First-principles data

We ran r2SCAN on monoclinic alumina in #8 and found that its shear modulus G is 89 GPa and its elastic modulus (E) is 221 GPa. Experimentally, Al2O3 (corundum, R-3c) has a Young's modulus of 400 GPa. Experimentally, Al2O3 (phase not stated) has a shear modulus of 148 GPa (ceramic).
We ran r2SCAN+rVV10 on In7As5S3 in Cm and found that its V/N is 27.7 A^3/atom.
When HgI2 in P63/mmc is calculated with optB86b-vdW, the net magnetization is 0.00 μB per atom.
We ran r2SCAN on a (110)-oriented surface of cubic Ta2Ru4ZnSn in #227 and found that its surface energy is 2.49 J m-2.
When trigonal LiGaSi2SeS in #164 is calculated with r2SCAN+rVV10, the computed band-gap energy is 1.09 eV.
We ran r2SCAN on Sc3AgO in Pm-3m and found that its bulk modulus is 110 GPa.
When La4Mg2P3S2 in P-3m1 is calculated with r2SCAN+rVV10, the energy width ΔE of the transparent range above the lowest plasmon resonance is 0.00 eV, the width of the photon-energy interval showing hyperbolic behaviour is 0.12 eV, the chroma is 13, the color coordinate L* is 50, the a* is -7 and the b* value is -11.
We ran r2SCAN+rVV10 on Rb2Mn3Te4 in Ibam and found that its formation energy from the elements is -0.91 eV/atom.
We ran r2SCAN on orthorhombic TbReCo in #74 and found that its spin-induced phonon frequency shift at the Gamma point is 12 cm^-1 and its min ω_opt(Γ) over both magnetic orders is 74 cm^-1.
We ran r2SCAN on triclinic Cu3In8GaSe14 in #1 and found that its bulk modulus is 30 GPa.
We ran r2SCAN on tetragonal NaLaMn2As2O in #129 and found that its shear modulus G is 36 GPa and its elastic modulus (E) is 90 GPa.
We ran TASK on Zn3SiO5 in P21 and found that its computed smallest vertical gap minus fundamental gap at the TASK level is 0.00 eV.
When trigonal Ba3Al2Ge4 in #157 is calculated with r2SCAN, the computed band-gap energy is 0.00 eV.
We ran PBE0 on rhombohedral lanthanum scandate in #161 and found that its static relative permittivity is 33.7. In the lab, LaScO3 (Pnma) shows a static permittivity of 30 (298 K).
We ran r2SCAN on ThAsH in P-6m2 and found that its shear modulus G is 69 GPa and its elastic modulus (E) is 170 GPa.
When trigonal Sc2Ge2Se5 in #164 is calculated with r2SCAN+rVV10, the formation energy from the elements is -1.11 eV/atom.